Simulation summary

[r²SCAN] hexagonal ZnTe [P63mc], +2.25% shear strain between [0001] and [1-100]: elastic strain energy = 0.949 meV atom⁻¹, τ_shear = 0.472 GPa
[OFR2] ordered CaS0.5Se0.5 [R-3m], +1.5% biaxial strain in the (0001) plane, other dimensions held: elastic strain energy = 3.974 meV atom⁻¹, mean in-plane stress (negative in compression) = 1.979 GPa
[optB88-vdW] AuSiAs [R3m], +1.5% uniaxial strain along [11-20]: elastic strain energy = 1.457 meV atom⁻¹, tension-positive uniaxial stress = 1.313 GPa
[PET-OMat-S (machine-learned potential)] RuTa5 [C2/m], -3% uniaxial strain along [010]: elastic strain energy = 8.915 meV atom⁻¹, tension-positive uniaxial stress = -5.490 GPa